Simulation summary

Q: What does PBEsol give for ordered AlP0.2Sb0.8 (space group R3m) (pressure: 1.5 GPa)?
A: The volume per atom is 26.8 Å3/atom.

Q: What does r2SCAN give for TiVSi2 (titanium vanadium silicide) (space group Pmn21)?
A: The volume per atom is 13.8 Å3/atom.

Task: estimate the PBEsol result for AuAg4 (space group Immm).
Answer: volume per atom 16.7 Å3/atom

Q: What does BEEF-vdW give for In4AuSb5 (space group I-4)?
A: The volume per atom is 36.2 Å3/atom.